First-principles data

monoclinic Cs₃CeNd₂S₆ (C2/m); r2SCAN+rVV10 shifted to the HSE06 gap; refractive index at 589 nm (perpendicular to the ab plane) 2.02; refractive index at 589 nm (along b) 2.09; refractive index at 589 nm (along a) 2.09
hexagonal NdUH₂Br₄ (P6̄m2); r2SCAN+rVV10 shifted to the HSE06 gap; refractive index at 589 nm (across c) 2.30; refractive index at 589 nm (along c) 2.08
monoclinic BiAsO₃ (P2₁/c); r2SCAN shifted to the HSE06 gap; refractive index at 589 nm (along b) 2.27; refractive index at 589 nm (at 23° from c) 2.30; refractive index at 589 nm (at 56° from a) 2.33
ICl2 (P1); r2SCAN+rVV10 shifted to the HSE06 gap; refractive index at 589 nm (at 13° from a) 1.98; refractive index at 589 nm (at 18° from b) 2.44; refractive index at 589 nm (at 21° from c) 2.79
tetragonal Rb₂SrP₄O₁₂ (I4̄); r2SCAN shifted to the HSE06 gap; refractive index at 589 nm (across c) 1.55; refractive index at 589 nm (along c) 1.56
rhombohedral Na₂BeGeCl₆ (R3); r2SCAN+rVV10 shifted to the HSE06 gap; refractive index at 589 nm (across c) 1.80; refractive index at 589 nm (along c) 1.74
KScSiSe4 (P21/m); r2SCAN+rVV10 shifted to the HSE06 gap; refractive index at 589 nm (nearly perpendicular to the ab plane) 2.46; refractive index at 589 nm (along b) 2.60; refractive index at 589 nm (at 9° from a) 2.68
BaSrMgS3 (Pnma); r2SCAN+rVV10 shifted to the HSE06 gap; refractive index at 589 nm (along a) 2.20; refractive index at 589 nm (along b) 2.19; refractive index at 589 nm (along c) 2.20
triclinic AgPbH₂Cl₈ (P1̄); r2SCAN+rVV10 shifted to the HSE06 gap; refractive index at 589 nm (at 27° from b) 1.94; refractive index at 589 nm (nearly perpendicular to the ab plane) 2.08; refractive index at 589 nm (at 32° from a) 2.26
monoclinic GaAlO3 (C2/m); r2SCAN shifted to the HSE06 gap; refractive index at 589 nm (perpendicular to the bc plane) 1.78; refractive index at 589 nm (along b) 1.78; refractive index at 589 nm (along c) 1.81
monoclinic Am(IO₃)₃ (P2₁/c); r2SCAN shifted to the HSE06 gap; refractive index at 589 nm (along b) 1.88; refractive index at 589 nm (at 35° from c) 1.92; refractive index at 589 nm (at 44° from a) 1.97
orthorhombic Na₅OsO₄N (Cmcm); r2SCAN shifted to the HSE06 gap; refractive index at 589 nm (along a) 1.87; refractive index at 589 nm (along b) 1.97; refractive index at 589 nm (along c) 1.86
orthorhombic SrYAuSe₂S (Cmcm); r2SCAN shifted to the HSE06 gap; refractive index at 589 nm (along a) 3.00; refractive index at 589 nm (along b) 2.92; refractive index at 589 nm (along c) 2.92
monoclinic K₂TiF₈ (C2/m); r2SCAN shifted to the HSE06 gap; refractive index at 589 nm (at 10° from c) 1.43; refractive index at 589 nm (along b) 1.43; refractive index at 589 nm (nearly perpendicular to the bc plane) 1.54
trigonal Ba₃SrNb₂O₉ (P3̄m1); r2SCAN shifted to the HSE06 gap; refractive index at 589 nm (across c) 2.10; refractive index at 589 nm (along c) 2.05
orthorhombic Dy₂SnS₅ (Pbam); r2SCAN shifted to the HSE06 gap; refractive index at 589 nm (along a) 3.34; refractive index at 589 nm (along b) 3.33; refractive index at 589 nm (along c) 3.11
trigonal CdInIO₆ (P3̄1c); r2SCAN shifted to the HSE06 gap; refractive index at 589 nm (across c) 1.99; refractive index at 589 nm (along c) 1.95
triclinic C₂₀H₁₈N₂O₂S₂ (P1̄); r2SCAN+rVV10 shifted to the HSE06 gap; refractive index at 589 nm (at 45° from a) 2.10; refractive index at 589 nm (at 46° from a) 2.15; refractive index at 589 nm (at 36° from c) 2.80
triclinic C₁₆H₂₄CoN₂O₁₄S₂ (P1̄); r2SCAN+rVV10 shifted to the HSE06 gap; refractive index at 589 nm (at 18° from a) 1.53; refractive index at 589 nm (at 56° from b) 1.81; refractive index at 589 nm (at 37° from b) 2.29
orthorhombic Cs₂TlMgCl₅ (Immm); r2SCAN+rVV10 shifted to the HSE06 gap; refractive index at 589 nm (along a) 1.76; refractive index at 589 nm (along b) 1.75; refractive index at 589 nm (along c) 1.74
monoclinic C₆H₄N₂O (P2₁/c); r2SCAN+rVV10 shifted to the HSE06 gap; refractive index at 589 nm (at 37° from a) 1.60; refractive index at 589 nm (along b) 2.22; refractive index at 589 nm (at 36° from c) 2.30
hexagonal YAuO₂ (P6₃/mmc); r2SCAN shifted to the HSE06 gap; refractive index at 589 nm (across c) 2.41; refractive index at 589 nm (along c) 2.23
tetragonal NaCuSe (P4/nmm); r2SCAN shifted to the HSE06 gap; refractive index at 589 nm (across c) 2.68; refractive index at 589 nm (along c) 2.86
marokite (CaMn₂O₄); r2SCAN+U shifted to the HSE06 gap; refractive index at 589 nm (along a) 2.19; refractive index at 589 nm (along b) 2.28; refractive index at 589 nm (along c) 2.28 [experimental value: refractive index = 2.07 (marokite, at 589 nm, least principal value), refractive index = 2.42 (marokite, at 589 nm, greatest principal value, approximate)]